Simulation summary

Compound & Space group & Case & Method & Remark & Result \\
\hline
amorphous In-Zn-O with In:Zn = 1:5 & - & O atom (of a hydroxyl; neighbours Zn at 2.01 Å (which has 4 O), Zn at 2.14 Å (4 O), In at 2.49 Å (6 O); H at 0.976 Å; 0.98 Å from the defect) at interstitial H (charge +1; as a hydroxyl; nearest metals Zn at 2.4 Å, Zn at 2.4 Å, Zn at 2.6 Å, Zn at 2.6 Å and In at 2.7 Å) & LAK on r2SCAN geometries & such values missed their lab check; a learned potential made the glass & electric quadrupole coupling constant C_Q of the O-17 nucleus -5.80 MHz; electric field gradient asymmetry parameter 0.03 \\
CoSi2 & No. 225 & (111) cleavage with Zr replacing Co atoms at the fracture plane, fluorite-type structure, 2.05 Zr per nm² or 1 per 4 primitive cells of the plane, neutral cell, cut between atomic planes 1.53 Å apart, with Si outermost on both sides & RPBE on rescaled r2SCAN geometries & not checked against measurements & rigid ΔW_sep per Zr atom (doped minus pure crystal) -0.74 eV; ideal cleavage strength (rigid separation, estimated at the opening where the r2SCAN stress peaks) 23.7 GPa; relative change in peak traction compared with the pure crystal, estimated at the r2SCAN peak opening -6.0 % \\
pristine Cu(100) & - & ordered monolayer of the carboxylic acid C12H22O2 (R-COOH → RCOO* + ½ H2, R = undec-10-enyl), 5.26 molecules per nm², 2 per cell & rev-vdW-DF2 & - & number of gauche defects in the chains 0 per cell; avg. no. of bonds to substrate 2.5 per molecule; average O(molecule)–Cu(surface) bond distance 2.03 Å \\
amorphous multicomponent oxide with In, Ga and Zn cations in a mole ratio of 3:1:2 & - & O atom (neighbours Ga at 1.89 Å (which has 4 O), In at 2.10 Å (5 O), In at 2.18 Å (6 O), In at 2.33 Å (5 O); 2.7 Å from the defect) at interstitial H (charge -1; as H on metal; nearest metals In at 1.9 Å, In at 2.0 Å, Zn at 2.3 Å, Zn at 2.8 Å and In at 3.2 Å) & LAK ΔSCF on r2SCAN geometries & not checked against measurements; a learned potential made the glass; usually not the lowest form at this charge; without the cell's charged background, about 0.2 eV higher per unit of positive charge & core-electron binding energy shift ΔCEBE of O 1s from the O mean in the defect-free film 0.22 eV \\